formula; space group; case; method; remark; result
NbMoW4CN5; Pm; -; r2SCAN; -; "electronic density of states near the Fermi level (within about 0.4 eV) 0.424 states/eV per atom; ΔH_mix relative to NbW5CN5 (Pm) and NbMo5CN5 (Pm) -12.57 meV atom⁻¹"
Pb3Sn3Se2Te4; Cm; neutral Pb vacancy (site 1 of 3), 36-atom host supercell; BEEF-vdW; -; "calculated largest Eg near the Fermi energy 0.483 eV; calculated energy gap between occupied and unoccupied states 0.000 eV"
ZrTeS2; Pm; -; rev-vdW-DF2; -; "electronic density of states near the Fermi level (within about 0.4 eV) 0.166 states/eV per atom; ΔH_mix relative to ZrS3 (P21/m) and ZrTe3 (P21/m) 79.18 meV atom⁻¹"
Hf3Cr2N5; I4/mmm; -; PBEsol; -; "S-wave velocity of the polycrystalline material 3.740 km s⁻¹; Debye temperature (elastic) 563.1 K"
CaNiIn4; Cmcm; (110) surface, 8.5 Å film; LDA; doubtful: it includes the strain energy of another functional's geometry; E_surf 1.0 J/m²
MnAu2Al; P4/mmm; neutral Mn vacancy, 32-atom cell, from the pure elements; MACE-MPA-0 (machine-learned potential); not the ground state; ΔEf 0.2 eV
Cu2B2S2TeSe; C2; -; AFQMC; -; cohesive energy 4.038 eV atom⁻¹
Sc3CoIn(10-10) surface; P63/mmc; slab thickness = 5.9 Å; PET-OMat-S (machine-learned potential); -; E_surf 0.8 J/m²
Sr2Bi2O2Se3; C2/m; -; r2SCAN; -; separation of the closest pair of atoms 2.085 Å
RuNi2Cu; R3m; (11-20) surface, 6.4 Å film; r2SCAN; doubtful; total magnetic moment per atom 0.6 Bohr magnetons per atom
KCl2F; P4/mmm; -; HSE06; -; calculated energy band gap 4.1 eV
Co6Ni7Cu; P3m1; Ag substitutional on Ni (site 6 of 7), with 14.3% silver; PBEsol; doubtful; cell spin magnetic moment 13.64 μB